Computed values

We ran transition-state theory on PBEsol with r2SCAN+rVV10's prefactor on a single Al adatom at an A step (with a square microfacet) of Ir(111) (remark: the same calculation in r2SCAN+rVV10 missed its lab check on barriers) and found that its hopping rate per path along the step edge, at its foot, at 25 °C is 0.084 s⁻¹, its hopping rate per path along the step edge, at its foot, at 100 °C is 54 s⁻¹, its hopping rate per path along the step edge, at its foot, at 250 °C is 87000 s⁻¹ and its hopping rate per path along the step edge, at its foot, at 400 °C is 5.3e+06 s⁻¹.
When adsorbed CH3CHI on Pt(111) is calculated with r2SCAN+rVV10//rev-vdW-DF2 (remark: the same calculation in rev-vdW-DF2 missed its lab check), the reaction energy to form it from the gases CH4, HI and H2 is 0.08 eV.
When the reaction Hdmap* → dmap* + H* on Al/Cu-terminated η2-CuAl(001) (axes b < c < a) (Hdmap: 1-dimethylamino-2-propanol, dmap: 1-dimethylamino-2-propoxide) is calculated with harmonic transition-state theory on optB88-vdW//rev-vdW-DF2 (remark: the same calculation in rev-vdW-DF2 missed its lab check on barriers), the log10 of the rate constant of the forward reaction in s⁻¹ at 200 °C is 12.0, the log10 of the rate constant of the forward reaction in s⁻¹ at 300 °C is 12.1, the log10 of the rate constant of the forward reaction in s⁻¹ at 400 °C is 12.2, the log10 of the reverse rate constant in s⁻¹ at 300 °C, per site at unit coverages is 0.1 and the log10 of the reactive uptake coefficient per gas-surface collision at T = 300 °C is 0.0.
We ran r2SCAN + harmonic transition-state theory on O_i migration in NbN [P-6m2] (along [001], where transport is fastest, 1 bar O2 atmosphere, treated as an ideal dilute solution without compound formation) (remark: not checked against measurements; a lower path may have been missed) and found that its base-10 logarithm of the permeability in atoms per meter per second at 100 °C is -31.3, its base-10 logarithm of the permeability in atoms per meter per second at 400 °C is -9.4 and its base-10 logarithm of the permeability in atoms per meter per second at 800 °C is 0.7.
When Sb diffusing by the vacancy mechanism in AuAl2 [Fm-3m] (replacing aluminum, with an aluminum-site vacancy as its partner) is calculated with RPBE on r2SCAN geometries (remark: not checked against measurements), the binding energy of the solute–vacancy pair (positive values mean binding) is 0.55 eV.
When the Na_Zn–Cu_Zn complex in ZnO (charge -1, spin 1/2, about Cs symmetry, nucleus: O with 4 Zn at 1.97 to 1.99 Å, 4.92 Å from the atom with the most spin, mean of 2 alike) is calculated with PBEsol on HSE06 geometries, the ¹⁷O A_iso is -1.25 MHz, the ¹⁷O anisotropic hfi parameter (A∥ − a)/2 is -0.90 MHz, the eQV_zz/h at the ¹⁷O nucleus is 0.13 MHz and the local spin population from Voronoi analysis is 0.005 electrons.
When the band of the C-O stretch of CO bonded to Ru (the lower in wavenumber of 2 such; one mode per cell) at the reacting site after the step Ru(chd)(CO)3 → Ru(chd)(CO)2* + CO (chd = 1,3-cyclohexadiene) on β-Si3N4(0001) surface terminated with 6.0 NH2 and 6.0 NH per nm² (cell area 1.5 nm²) is calculated with r2SCAN+rVV10 (remark: the product may have lower forms), the mean bond distance of the stretching bonds is 1.163 Å and the Cartesian interatomic force constant along the bond is 91.7 eV/Å².
We ran LAK on r2SCAN geometries on an O atom (bonded to 2 Ga and 1 Zn; 3.08 Å from the defect) at interstitial H (charge -1; as a hydroxyl; nearest metals Zn at 2.3 Å, Ga at 2.4 Å, Ga at 2.5 Å, Zn at 2.6 Å and Ga at 3.3 Å) in amorphous gallium-zinc oxide (2:1 Ga:Zn) (remark: such values missed their lab check; a learned potential made the glass; it may ionize in a larger cell; metals trap two of the electrons) and found that its ¹⁷O QCC (C_Q) is 5.73 MHz.
We ran RPBE on Cu migration in bulk fcc Rh (remark: the same calculation in r2SCAN missed its lab check) and found that its diffusion activation energy Q, including any defect formation is 3.21 eV.
When Rh diffusing by the vacancy mechanism in TiSi2 [Cmcm] (on the Ti site, paired with a V_Ti, axes a < c < b) is calculated with PBEsol on r2SCAN geometries (remark: the same calculation in r2SCAN missed its lab check), the activation energy for diffusion with a frozen-in vacancy concentration is 4.17 eV.
We ran transition-state theory on ωB97M-V//r2SCAN+rVV10 on the etch step (*C)2CF2 + H(g) → (*C)CHF2 + *C• (H• breaking the C-C back bond; once the site has reacted with 1 F2) on F-terminated diamond(100)-(2×1) with one F per dimer atom (1.01 nm² surface cell) (remark: r2SCAN+rVV10 missed its lab check on barriers; semilocal DFT tends to lower or remove radicals' barriers) and found that its log10 of the rate per vacant site in s⁻¹ for barrier crossing from the gas phase, 1 Torr and 25 °C is -26.1, its log10 of the rate per vacant site in s⁻¹ for barrier crossing from the gas phase, 1 Torr and 250 °C is -12.8 and its log10 of the rate per vacant site in s⁻¹ for barrier crossing from the gas phase, 1 Torr and 600 °C is -5.8.
When Ni on Si's site in 3C-SiC [F-43m] (3C polytype, charge +1, spin 1/2, about C3v symmetry, nucleus: C with 4 Si at 1.89 Å, 4.78 Å from the atom with the most spin, mean of 3 alike) is calculated with r2SCAN on HSE06 geometries (remark: in a test radical the isotropic part was over 25% off the all-electron value), the ¹³C Fermi contact term a is 7.01 MHz and the dipolar part of the ¹³C hyperfine interaction, (A∥ − A_iso)/2 is 1.27 MHz.
When one impact of a neutral 50 eV Ar atom on Mo(110), with half a layer of O in threefold hollows (2×1) (incident along the normal, on a line that passes 0.72 Å from O 1.1 Å above the top and 0.97 Å from Mo 0.1 Å below the top, slab at 0 K) is calculated with r2SCAN molecular dynamics (remark: one trajectory, not a mean), the max. Ar depth relative to the highest host atom (positive below, negative above) is -1.08 Å, the r_min(projectile–Mo) over the trajectory is 1.52 Å, the r_min(projectile–O) over the trajectory is 1.38 Å, the largest recoil energy imparted to any one molybdenum atom of the target is 17.11 eV and the largest recoil energy imparted to any one oxygen atom of the target is 8.83 eV.
We ran rev-vdW-DF2 on interfacial Cl in the Mo(110)/two-layer graphene coincidence supercell (area per solute 1.12 nm², commensurate at 16:22 surface cells, twist angle of 6.2°, in-plane strains of -0.1% and -2.6% in the graphene) (remark: the same calculation in r2SCAN missed its lab check; an idealized interface, with no sites tried inside the graphene; a lower, rearranged form isn't counted) and found that its Rice-Wang strengthening energy η per solute atom (η < 0 for embrittlement, solute on the graphene side after separation) is 0.54 eV.
When SiH3N(CH3)2(ads) → N(CH3)2(ads) + SiH3(ads) on HfSi(210) (Si termination, cell axes b < c < a) is calculated with optB88-vdW//rev-vdW-DF2 (remark: the same calculation in rev-vdW-DF2 missed its lab check), the reaction barrier measured from the adsorbed reactant is 0.63 eV and the ETS − E(gas-phase reactant) is -1.13 eV.
We ran r2SCAN with half a core hole on an O atom (neighbours Zn at 1.95 Å (which has 4 O), Zn at 1.96 Å (4 O), Zn at 2.00 Å (4 O), Ga at 2.11 Å (5 O)) in amorphous gallium-zinc oxide (1:5 Ga:Zn) (defect-free, melt-quenched sample 3, broadened by 1 eV, energy scale aligned to the experimental peak of ZnO) (remark: such values missed their lab check; a learned potential made the glass) and found that its O K-edge absorption threshold (taken at a cross-section of 0.25 Mb) is 532.10 eV, its absorption-weighted mean photon energy ⟨E⟩ at the O K edge from 528 to 548 eV is 538.91 eV, its O K-edge NEXAFS peak position (1st of 2) is 534.4 eV and its photon energy of O K-edge absorption peak 2 of 2 is 544.4 eV.
When Si-Si bond cleavage in SiF3-SiH2F (a cluster model of silicon) by HF in aqueous solution (3 added explicit waters, c(etchant) = 1 mol/L, along the associative path) is calculated with LC-ωPBE-D3(BJ)/SMD//B3LYP-D4 (remark: this method missed its lab check; the change with temperature is unreliable), the decadic logarithm of the Eyring–Polanyi rate per bond in s⁻¹ at 80 °C with etchant at 1 mol dm⁻³ is -4.3.
When a Si atom (in Cl5Si2; bonded to 3 Cl and Si) of reacted Si2Cl6 (split into Cl5Si2 (on Ge) and Cl (on Ge)) on bare Ge(100), with buckled dimers (p(2×2)) (coverage 0.78 per nm²) is calculated with r2SCAN on r2SCAN+rVV10 geometries (remark: other products may be lower), the Bader charge on Si in the ground state is 2.07 e, the net Bader charge of the core-ionized silicon atom, core-hole charge included is 1.34 e and the ΔN_Bader of the adsorbate (core-hole state minus ground state, overestimates charge transfer) is 0.36.
We ran HSE06 ΔSCF on r2SCAN geometries on a vacancy of S next to a vacancy of Zn in zinc-blende ZnS [F-43m] (charge 0, atom: Zn with 4 S at 2.27 to 2.38 Å, 3.7 Å from the defect) (remark: such values missed their lab check, which had only other elements) and found that its Zn 2p XPS chemical shift relative to the defect-free host is -0.40 eV.
We ran r2SCAN on a Ga atom (bonded to 4 O; 2.31 Å from the defect) at interstitial H (charge +1; as a hydroxyl; nearest metals Ga at 2.3 Å, Zn at 2.3 Å, Ga at 2.4 Å, Ga at 2.5 Å and In at 2.8 Å) in amorphous mixed oxide of indium, gallium and zinc in the atomic proportions 1:4:1 (remark: such values missed their lab check; a learned potential made the glass) and found that its C_Q(⁷¹Ga) is -14.5 MHz and its EFG asymmetry parameter η is 0.64.
When an O atom (bonded to 2 In and 2 Zn; 3.45 Å from the defect) at an O vacancy (charge +2; the missing O was bonded to 1 In and 3 Zn; nearest metals Zn at 1.9 Å, Zn at 2.3 Å, Zn at 2.4 Å, In at 2.5 Å and In at 3.3 Å) in amorphous indium-zinc oxide (2:1 In:Zn) is calculated with LAK on r2SCAN geometries (remark: such values missed their lab check; a learned potential made the glass), the ¹⁷O QCC (C_Q) is 2.00 MHz.
We ran DD-PBE0 on HSE06 geometries on the Zn_Al–Ga_Al complex in AlN (charge +1, spin 1, about Cs symmetry, nucleus: Al with 4 N at 1.87 to 1.90 Å, 3.75 Å from the atom with the most spin, mean of 2 alike) and found that its ²⁷Al quadrupolar coupling constant is 3.85 MHz and its local spin population from Voronoi analysis is -0.001 electrons.
When N on O's site with added H near the interface of amorphous Al2O3 on amorphous In3GaZn2O8 (0.1 Å into the amorphous In3GaZn2O8 from interface 1) is calculated with HSE06 (remark: one site in one model; includes a wider rearrangement of the stack; its depth differs with its charge; the passivant doesn't stay bonded at the defect; not checked against measurements), the E_bind (> 0 if bound) relative to interstitial H 5.3 Å into amorphous In3GaZn2O8, EF at mid-gap (a-In3GaZn2O8) is -1.05 eV.
When the V_As–Be_Ga complex in GaAs (spin magnetic moments of 0 and 1 μB in charge states 0 and -1, respectively, metastable in charge state 0) is calculated with HSE06 (remark: one charge is never the lowest (negative U); one vibration describes it poorly; such barriers missed their lab check, and real ones can be far lower), the classical electron capture barrier at charge 0 from the configuration coordinate diagram is 0.03 eV and the nonradiative electron capture barrier in the Marcus approximation, charge state 0 before capture is 0.02 eV.
When gaseous SiHBr2I (name: dibromoiodosilane) is calculated with G0W0@ωB97X-D3(BJ)//ωB97X-D3(BJ) (remark: not checked against measurements), the ionisation energy of occupied level 8, counted from the highest, degenerate levels grouped is 21.7 eV, the ionisation energy of occupied level 9, counted from the highest, degenerate levels grouped is 24.5 eV and the ionisation energy of occupied level 10, counted from the highest, degenerate levels grouped is 25.2 eV.
We ran harmonic transition-state theory on rev-vdW-DF2 on the reaction Ta(NH3)Cp(CO)2* → Ta(NH2)Cp(CO)2* + H* on N-terminated ε-TaN(10-11) (remark: this method missed its lab check on barriers) and found that its log10 of the reverse rate constant in s⁻¹ at 300 °C, per site at unit coverages is -5.0.
We ran transition-state theory on HSE06-D3(BJ)//r2SCAN+rVV10 on the reaction O-Sn(NMe2)3* + H2S → O-Sn(NMe2)2(SH)* + HNMe2 (co-reactant's ligand exchange; following O-H* + Sn(NMe2)4 → O-Sn(NMe2)3* + HNMe2; the grafted Sn is bonded to one O of the surface) on α-cristobalite SiO2(101) surface with 4.9 single silanol groups/nm² (1.63 nm² supercell) (remark: r2SCAN+rVV10 missed its lab check on barriers) and found that its base-10 logarithm of the forward reaction rate (s⁻¹ per vacant site) for the gaseous reactant at 1 Torr and 100 °C is 5.0, its base-10 logarithm of the forward reaction rate (s⁻¹ per vacant site) for the gaseous reactant at 1 Torr and 200 °C is 4.2, its base-10 logarithm of the forward reaction rate (s⁻¹ per vacant site) for the gaseous reactant at 1 Torr and 300 °C is 3.7, its base-10 logarithm of the forward reaction rate (s⁻¹ per vacant site) for the gaseous reactant at 1 Torr and 400 °C is 3.4, its log10 k (s⁻¹) from an intermediate, T = 100 °C is 10.5 and its log10 k (s⁻¹) from an intermediate, T = 200 °C is 10.9.
We ran HISS on Mg on B's site in h-BN [P63/mmc] (net spin 1 μB at charge 0 and 0 μB at charge -1) (remark: it has rearranged away from the named sites; from an extrapolated curve; such barriers missed their lab check, and real ones can be far lower) and found that its ΔEb for hole capture, q = -1 (classical, from potential energy curves along the configuration coordinate) is 0.88 eV.
When the reaction MoI4* → MoI3* + I* on Si-terminated Mo5Si3(110) is calculated with harmonic transition-state theory on RPBE//rev-vdW-DF2 (remark: it probably has a faster way to split; only an estimate, as no saddle converged), the log10 of the rate constant of the forward reaction in s⁻¹ at 200 °C is 5.8, the log10 of the rate constant of the forward reaction in s⁻¹ at 300 °C is 6.9, the log10 of the rate constant of the forward reaction in s⁻¹ at 400 °C is 7.7, the log10 of the reverse rate constant in s⁻¹ at 300 °C, per site at unit coverages is -11.5 and the log10 of the reactive uptake coefficient per gas-surface collision at T = 300 °C is 0.0.
When an O atom (neighbours Zn at 2.09 Å (which has 4 O), In at 2.22 Å (5 O), In at 2.23 Å (5 O), In at 2.34 Å (7 O)) in amorphous mixed oxide of indium, gallium and zinc in the atomic proportions 2:1:2 (defect-free, melt-quenched sample 5, broadened by 1 eV, energy scale aligned to the experimental peak of ZnO) is calculated with r2SCAN with half a core hole (remark: such values missed their lab check; a learned potential made the glass), the O K-edge absorption threshold (taken at a cross-section of 0.25 Mb) is 531.23 eV, the absorption-weighted mean photon energy ⟨E⟩ at the O K edge from 528 to 548 eV is 538.05 eV, the O K-edge NEXAFS peak position (1st of 3) is 533.1 eV, the photon energy of O K-edge absorption peak 2 of 3 is 536.6 eV and the oxygen K-edge NEXAFS peak position (3rd peak out of 3) is 539.2 eV.
When β-Ga2O3:Bi (C2/m, [Bi] = 6.3×10²⁰ cm⁻³, on 1.67% of Ga sites) (neutral dopants in a periodic cell, adjacent to 6 O, pure-host r2SCAN lattice) is calculated with r2SCAN (remark: not checked against measurements), the mean Δa/a0 (free cell) is 0.361 %, the strain along the a axis on full cell relaxation is 0.398 %, the relative change in the b lattice constant if the cell were allowed to relax is 0.455 %, the relaxed-cell strain along the normal to the ab plane is 0.229 %, the linear lattice strain per unit dopant concentration is 5.68 Å³ and the computed bandgap shift caused solely by the dopants' lattice strain is -0.085 eV.
When a-Ru72Al18C10 (amorphized by a melt-quench cycle) is calculated with PBEsol (remark: some light atoms bonded to each other; a learned potential made the glass), the minimum C–C pair distance r_min is 1.46 Å, the minimum C–Al interatomic distance is 2.15 Å, the minimum C–Ru interatomic distance is 1.94 Å, the minimum Al–Al pair distance r_min is 2.61 Å, the minimum Al–Ru interatomic distance is 2.35 Å and the minimum Ru–Ru pair distance r_min is 2.33 Å.